a-HfO₂ with OH coverage of 6.7 nm⁻², surface Hf atom (bonded to 5 O; 3.1 Å below the adsorbate-free surface's top heavy atom) beside reacted SiH2 (turned into H3OSi (with OH from the slab, on O)), adsorbed at a surface density of 0.84 × 10¹⁴ per cm² by HSE06 ΔSCF on r2SCAN+rVV10 geometries (remark: its lab check passed, but had no case like this; one small patch, and a learned potential made the glass; its calibration, in a metal, may not carry over; other products may be lower; less sure, as electrons probably drifted into a level that the hole pulls down; less sure for a transition metal in a compound) → core-level Hf 4f7/2 binding energy (from the vacuum level of the adsorbate-free surface, calibrated to one measured line) 20.16 eV